Computed values

Within transition-state theory on rev-vdW-DF2//r²SCAN+rVV10, the reaction O-H* + Ru(EtCp)2 → O-Ru(EtCp)* + EtCpH (Ru(EtCp)2 = bis(ethylcyclopentadienyl)ruthenium) at a full inhibitor layer of methanesulfonic acid (bound by MeSO3H + OH* → CH3SO3* + H2O; 3.4 per nm²), less one molecule per cell, on amorphous SiO2 surface bearing 4.1 OH groups per nm² (surface cell area 1.45 nm², p = 10 Pa) (remark: not checked against measurements; from a constrained structure, not a true saddle; one patch of a glass that a learned potential made; the slab has a lower form; with estimated vibrations) is found to have an Ea(from adsorbed state, 250 °C) in the Arrhenius rate law of 2.88 eV, a decadic logarithm of the rate coefficient in s⁻¹ for reaction out of the adsorbed state at 250 °C of -16.7, a log10 of the reverse rate constant in s⁻¹ at 250 °C of 4.2 and a lg of the reactive collision probability at the surface at 250 °C of -28.4.